Calculated properties

When thermal atomic layer deposition of Ru on Ru(0001) from Ru(CO)5 and O2, with Ru(CO)5 dosed first (doses: 10 Pa for 2 s then 100 Pa for 10 s, with 5 s purges) is calculated with a mean-field microkinetic model on rev-vdW-DF2 (worse than guessing on published processes) (remark: this model missed its lab check; the model has no sink for the precursor's carbon, so any that stays limits growth; unlimited, CVD-like growth from an endless supply of gas), the net Ru deposition per ALD cycle at 100 °C is 5.3 atoms/nm².
When thermally driven ALD of RuSi (pulse order: RuH2(PF3)4, SiH2Cl2) on the CsCl-type RuSi(110) surface terminated by ruthenium and silicon (doses: 10 Pa for 2 s then 100 Pa for 10 s, with 5 s purges) is calculated with a mean-field microkinetic model on rev-vdW-DF2 (worse than guessing on published processes) (remark: this model missed its lab check; growth from the precursor alone may be false; some by-products' volatility is assumed; self-limited growth, off the film's composition; the precursor alone deposits more if its residues can form a compound; growth that counts as self-limited may still rise with the dose), the net Ru deposition per ALD cycle at 300 °C is 3.0 atoms/nm², the net Si deposition per ALD cycle at 300 °C is 4.5 atoms/nm², the net Ru deposition per ALD cycle at 400 °C is 3.6 atoms/nm² and the net Si deposition per ALD cycle at 400 °C is 5.5 atoms/nm².